r2SCAN+rVV10 run on α-cristobalite SiO2(101) at 4.9 NH2/nm², etch step (*O)3Si(OH) + H2O(g) → (*O)2Si(OH)2 + *OH (H2O breaking the Si-O back bond), 1.63 nm² cell (remark: not checked against measurements; the surface is metastable, as it has a lower form) finished: reactant adsorption energy (negative if bound) = -0.58 eV, reaction energy ΔEr (product relative to isolated reactants) = -0.13 eV